First-principles data

formula; space group; system; functional; remark; calculated band gap [eV]; experimental value
MoTa2Cd; P4/mmm; -; PBEsol+DMFT; -; 0.0; -
C20H19NO4; P-1; -1.2% biaxial strain in the (010) plane; DFT-LDA; -; 1.9; -
CoRh4La2As3; P-4m2; -; r2SCAN meta-GGA; -; 0.0; -
Al2MgO4 spinel; -; -1.5% uniaxial strain along [111]; DFT (PBEsol); -; 5.2; -
WCu5; P-62m; -; r2SCAN meta-GGA; -; 0.0; -
Y3TaO7; Cmcm; -; HSE06 hybrid DFT; -; 5.1; -
PtTiGe; P4/nmm; +2.25% biaxial strain in the (001) plane, other dimensions held; HSE06 hybrid DFT; -; 0.0; -
IrCo4Ag; P3m1; -; HISS; -; 0.0; -
In2PdMg5; I4/mmm; +0.5% biaxial strain in the (001) plane; DFT (PBEsol); -; 0.0; -
ZrRuSi; P-62m; -; LAK; -; 0.0; band gap = 0 eV (Fe2P type, a metal, no gap)
Cu5Co3; P4mm; -; r2SCAN meta-GGA; -; 0.0; -
TiCl2; Fmm2; -; r2SCAN+rVV10; -; 0.9; -
Ta6V2Pd; Immm; +1% uniaxial strain along [010]; DFT (PBEsol); -; 0.0; -
C10H14FeN4O12; P-1; at 8 GPa; HSE06 hybrid DFT; -; 1.4; -
LuHI2; P63/mmc; -; PBEsol+D3(BJ); -; 2.7; -
Pb2Cd2SnS5; I4mm; -; GAM; -; 0.4; -
Sn4Hg4Te3Se5; Cmm2; -; DFT-LDA; -; 0.0; -
Be3Hg2S4Se; I-4m2; -; DFT (PBEsol); -; 1.3; -
Sc4ZnC2Pb; P-6m2; -; DFT-LDA; -; 0.0; -
Al4CuNi; C2/m; -; HSE06 hybrid DFT; -; 0.0; -
Al6Ga2Mn; P-62m; -1% uniaxial strain along [0001]; DFT-LDA; -; 0.0; -
In4NAs2Sb; P-4m2; -; r2SCAN0; doubtful: the k-mesh, or the interpolation on it, may be too coarse; 0.4; -
YGe3; Cmcm; at 8 GPa; HSE06 hybrid DFT; -; 0.0; -
Mo2ZrS4Te2; P-3m1; -; HSE06 hybrid DFT; -; 0.0; -